{"formula": "Ba6 Bi2 K3 O3 Sb1", "sg": "C2/m", "xc": "HSE06", "mean electron mass [m_e]": 0.16}
{"formula": "Ag1 Al2 Cu1 S3 Te1", "sg": "Pm", "xc": "PET-OMat-S (machine-learned potential)", "energy of formation [eV/atom]": -0.58}
{"formula": "Ca2 S1 Sb2 Sr2", "sg": "I4/mmm", "case": "on the lattice of Sr2Ca2Sb2Se", "xc": "TPSSh", "calculated smallest direct gap [eV]": 1.628}
{"formula": "Mg1 Pb2 S6 Zn3", "sg": "Pm", "case": "on the lattice of Cd2MgZn3S6", "xc": "HSE06", "calculated smallest direct gap [eV]": 2.131}